Calculated properties

Crystal & System & Functional & Total magnetic moment per cell [Bohr magnetons] & Largest local magnetic moment (spin contribution) [Bohr magnetons] \\
\hline
orthorhombic perovskite YGaO$_3$ & Cd$_{\mathrm{Ga}}$, 1 of 8 replaced & r²SCAN+rVV10 & 1 & 0.198 \\